First-principles data

- SnPtSe2S2, nanosheet, +1.5% equibiaxial in-plane strain: MACE-MPA-0+D3(BJ) (machine-learned potential) strain energy 5.246 meV per atom, mean in-plane stress (σxx + σyy)/2 (negative in compression) 1.405 N/m
- Ge5Si7 [Cm], +1% biaxial strain in the (001) plane: MACE-MPA-0 (machine-learned potential) strain energy 1.726 meV per atom, mean in-plane stress σ∥ (positive = tensile) 1.277 GPa
- CuTaS3 [Pnma], +1.5% biaxial strain in (001), no Poisson relaxation: MACE-MPA-0 (machine-learned potential) strain energy 3.122 meV per atom, mean in-plane stress σ∥ (positive = tensile) 1.565 GPa
- hafnium dioxide [Pca21], uniaxial strain ε = -2.4% along [010]: PBEsol strain energy 6.333 meV per atom, tension-positive uniaxial stress -7.565 GPa
- GaAl4As5 [Cm], -3% uniaxial strain along [001]: GFN1-xTB (tight binding) strain energy 6.002 meV per atom, tension-positive uniaxial stress -2.857 GPa
- Ga3AlO6 [R3], uniaxial ε_[1-100] = +2.4%, ε⊥ = 0: MACE-MPA-0+D3(BJ) (machine-learned potential) strain energy 6.384 meV per atom, tension-positive uniaxial stress 8.725 GPa
- Na2TiMoO6 [R3], +3% biaxial strain in (0001), no Poisson relaxation: PET-OMAD-S (machine-learned potential) strain energy 15.76 meV per atom, mean in-plane stress σ∥ (positive = tensile) 6.651 GPa
- manganese distannide [I4/mcm], under biaxial strain of -2.25% in the (100) plane: PBEsol (remark: doubtful) strain energy 14.53 meV per atom
- gallium(II) sulfide, nanosheet, uniaxially strained in-plane by +1.5%, normal to a shortest lattice vector: PET-OMAD-S+D3(BJ) (machine-learned potential) strain energy 1.466 meV per atom, uniaxial membrane stress (negative in compression) 1.179 N/m
- InGaSb2 [P3m1], under biaxial strain of -2% in the (0001) plane: PBEsol strain energy 9.162 meV per atom, mean in-plane stress σ∥ (positive = tensile) -2.207 GPa
- GaAlO3 [Cm], +3% biaxial strain in (100), no Poisson relaxation: PET-OMat-S (machine-learned potential) strain energy 21.45 meV per atom, mean in-plane stress σ∥ (positive = tensile) 10.36 GPa
- Ti6AlSiC4 [P-6m2], uniaxial strain ε = -3% along [11-20]: PET-OMAD-S (machine-learned potential) strain energy 10.17 meV per atom, tension-positive uniaxial stress -9.143 GPa
- GaAlP2 [Cm], +0.8% biaxial strain in the (001) plane: GFN1-xTB (tight binding) strain energy 1.041 meV per atom, mean in-plane stress σ∥ (positive = tensile) 0.954 GPa
- In8TeS3Se4 [P3m1], +2% uniaxial strain along [1-100]: PBE+D3(BJ) strain energy 1.903 meV per atom, tension-positive uniaxial stress 1.075 GPa
- Au2P3 [C2/m], uniaxial ε_[001] = +4.5%, ε⊥ = 0: PBEsol strain energy 14.38 meV per atom, tension-positive uniaxial stress 5.419 GPa
- Si7C [C2/m], +1.5% biaxial strain in the (001) plane: Tersoff (force field) strain energy 5.020 meV per atom, mean in-plane stress σ∥ (positive = tensile) 3.096 GPa
- GeSi2N4 [P21/m], under biaxial strain of -2% in the (001) plane: PBEsol (remark: doubtful) strain energy 12.52 meV per atom
- IrPtSi2 [P21/m], -1.5% biaxial strain in the (001) plane: PET-OMAD-S (machine-learned potential) strain energy 7.190 meV per atom, mean in-plane stress σ∥ (positive = tensile) -5.486 GPa
- ZnCdSi2O6 [Cm], under biaxial strain of -0.75% in the (010) plane: PBEsol strain energy 1.563 meV per atom, mean in-plane stress σ∥ (positive = tensile) -3.126 GPa
- zinc blende ZnS [F-43m], under biaxial strain of +0.5% in the (111) plane: LDA strain energy 0.509 meV per atom, mean in-plane stress σ∥ (positive = tensile) 0.860 GPa
- W2Mo2S7Se [Cm], under biaxial strain of +2.4% in the (100) plane: PET-OMat-S+D3(BJ) (machine-learned potential) strain energy 16.11 meV per atom, mean in-plane stress σ∥ (positive = tensile) 5.847 GPa
- Cd2ZnSeTe2 [P3m1], under biaxial strain of -1.6% in the (10-10) plane: Stillinger-Weber (force field) strain energy 4.088 meV per atom, mean in-plane stress σ∥ (positive = tensile) -1.393 GPa
- KLiTe [P4/nmm], under biaxial strain of +1% in the (001) plane: PBEsol strain energy 0.763 meV per atom, mean in-plane stress σ∥ (positive = tensile) 0.401 GPa
- molybdenum ditelluride, nanosheet, uniaxially strained in-plane by -1%, normal to a shortest lattice vector: PET-MAD-S 1.6 (machine-learned potential) strain energy 0.956 meV per atom, uniaxial membrane stress (negative in compression) -0.769 N/m